Computed values

r2SCAN+rVV10 run on monoclinic CeTlNa₂Se₄ [P2/m] finished: Tl 6s electron count per atom (filled states) = 1.3, barycentre of the filled part of the Tl 6s band referenced to the Fermi energy = -6.15 eV, Tl 6p electron count per atom (filled states) = 1.4, Ce 5d electron count per atom (filled states) = 1.9, Ce 4f electron count per atom (filled states) = 1.1, barycentre of the filled part of the Ce 4f band referenced to the Fermi energy = -0.55 eV
r2SCAN+rVV10 run on trigonal HfCdCl₆ [P-31c] finished: Cd 4d electron count per atom (filled states) = 10, VBM-referenced center of mass of the occupied Cd 4d partial DOS = -6.42 eV, Hf 5d electron count per atom (filled states) = 2.4, Cl 3p electron count per atom (filled states) = 5.4, VBM-referenced center of mass of the occupied Cl 3p partial DOS = -1.42 eV
r2SCAN+U run on monoclinic CoK₂P₄O₁₂ [Cc] finished: K 3p electron count per atom (filled states) = 6.0, VBM-referenced center of mass of the occupied K 3p partial DOS = -11.58 eV, Co 3d electron count per atom (filled states) = 7.2, VBM-referenced center of mass of the occupied Co 3d partial DOS = -2.11 eV, P 3p electron count per atom (filled states) = 1.1, VBM-referenced center of mass of the occupied P 3p partial DOS = -6.37 eV
r2SCAN+rVV10 run on triclinic C₁₂H₁₄Cl₂N₂Pd [P-1] finished: C 2p electron count per atom (filled states) = 2.9, VBM-referenced center of mass of the occupied C 2p partial DOS = -4.97 eV, Cl 3p electron count per atom (filled states) = 5.6, VBM-referenced center of mass of the occupied Cl 3p partial DOS = -1.66 eV
r2SCAN run on V10Ga6C [P-31m] finished: C 2p electron count per atom (filled states) = 3.3, barycentre of the filled part of the C 2p band referenced to the Fermi energy = -4.08 eV
r2SCAN run on monoclinic AlAu₃Sr₃ [C2/m] finished: Au 5d electron count per atom (filled states) = 9.8, barycentre of the filled part of the Au 5d band referenced to the Fermi energy = -4.85 eV, Al 3p electron count per atom (filled states) = 2.7, barycentre of the filled part of the Al 3p band referenced to the Fermi energy = -2.65 eV
r2SCAN run on Sr2Ag3In4Ga [P-4m2] finished: Ag 4d electron count per atom (filled states) = 9.8, barycentre of the filled part of the Ag 4d band referenced to the Fermi energy = -5.11 eV, In 5s electron count per atom (filled states) = 1.3, barycentre of the filled part of the In 5s band referenced to the Fermi energy = -5.52 eV, In 5p electron count per atom (filled states) = 2.5, barycentre of the filled part of the In 5p band referenced to the Fermi energy = -2.38 eV
r2SCAN run on double perovskite NbTmBa₂O₆ finished: Ba 5p electron count per atom (filled states) = 5.9, VBM-referenced center of mass of the occupied Ba 5p partial DOS = -10.69 eV, Tm 5d electron count per atom (filled states) = 1.3, VBM-referenced center of mass of the occupied Tm 5d partial DOS = -2.42 eV, Nb 4d electron count per atom (filled states) = 2.6, VBM-referenced center of mass of the occupied Nb 4d partial DOS = -3.23 eV
r2SCAN run on 6H-perovskite Ir₂InBa₃O₉ finished: Ba 5p electron count per atom (filled states) = 5.9, barycentre of the filled part of the Ba 5p band referenced to the Fermi energy = -11.88 eV, In 5s electron count per atom (filled states) = 0.4, barycentre of the filled part of the In 5s band referenced to the Fermi energy = -7.34 eV, In 5p electron count per atom (filled states) = 0.7, barycentre of the filled part of the In 5p band referenced to the Fermi energy = -5.09 eV
r2SCAN run on tetragonal IrCo₅Fe₂ [I4/mmm] finished: Fe 3d electron count per atom (filled states) = 6.7, barycentre of the filled part of the Fe 3d band referenced to the Fermi energy = -3.35 eV, Co 3d electron count per atom (filled states) = 7.7, barycentre of the filled part of the Co 3d band referenced to the Fermi energy = -3.04 eV, Ir 5d electron count per atom (filled states) = 8.1, barycentre of the filled part of the Ir 5d band referenced to the Fermi energy = -3.72 eV
r2SCAN run on Li2La3In4 [C2/m] finished: In 5p electron count per atom (filled states) = 2.2, barycentre of the filled part of the In 5p band referenced to the Fermi energy = -1.68 eV
r2SCAN run on monoclinic FeTa₃ [P2₁/m] finished: Ta 5d electron count per atom (filled states) = 4.0, barycentre of the filled part of the Ta 5d band referenced to the Fermi energy = -2.34 eV, Fe 3d electron count per atom (filled states) = 6.9, barycentre of the filled part of the Fe 3d band referenced to the Fermi energy = -2.30 eV
r2SCAN+rVV10 run on rhombohedral CuAsBr [R-3m] finished: Cu 3d electron count per atom (filled states) = 9.8, barycentre of the filled part of the Cu 3d band referenced to the Fermi energy = -2.09 eV, As 4s electron count per atom (filled states) = 1.7, barycentre of the filled part of the As 4s band referenced to the Fermi energy = -11.87 eV, As 4p electron count per atom (filled states) = 3.3, Br 4p electron count per atom (filled states) = 5.5
r2SCAN run on monoclinic GaBaH₄I [C2/m] finished: Ba 5p electron count per atom (filled states) = 6.0, VBM-referenced center of mass of the occupied Ba 5p partial DOS = -12.10 eV, Ga 4s electron count per atom (filled states) = 0.9, VBM-referenced center of mass of the occupied Ga 4s partial DOS = -6.29 eV, Ga 4p electron count per atom (filled states) = 2.0, VBM-referenced center of mass of the occupied Ga 4p partial DOS = -2.05 eV
r2SCAN+rVV10 run on rhombohedral PaLa₃Cs₄Se₈ [R-3m] finished: Pa 5f electron count per atom (filled states) = 1.9, barycentre of the filled part of the Pa 5f band referenced to the Fermi energy = -1.08 eV, Se 4p electron count per atom (filled states) = 4.8, barycentre of the filled part of the Se 4p band referenced to the Fermi energy = -3.65 eV
r2SCAN run on tetragonal Ga₄Sc₂Y [I4/mmm] finished: Ga 4p electron count per atom (filled states) = 2.3, barycentre of the filled part of the Ga 4p band referenced to the Fermi energy = -2.71 eV